α-In₂Se₃-type Al₂SSe₂ QL, atomic order S-Al-Se-Al-Se (bottom first) (polar form with its fourfold metal at the bottom, uniform polarization reversal at fixed lattice, starting from fourfold metal below and sixfold above, s = path length over all atoms) was studied in r²SCAN+rVV10 (remark: not checked against measurements), where its out-of-plane offset of the central anion from the metals' mean height, positive upward, at s = 2.44 Å equals -0.02 Å, its out-of-plane offset of the central anion from the metals' mean height, positive upward, at s = 2.75 Å equals -0.09 Å, its out-of-plane offset of the central anion from the metals' mean height, positive upward, at s = 3.07 Å equals -0.15 Å, its out-of-plane offset of the central anion from the metals' mean height, positive upward, at s = 3.49 Å equals -0.23 Å, its out-of-plane offset of the central anion from the metals' mean height, positive upward, at s = 3.95 Å equals -0.30 Å and its out-of-plane offset of the central anion from the metals' mean height, positive upward, at s = 4.3 Å equals -0.33 Å.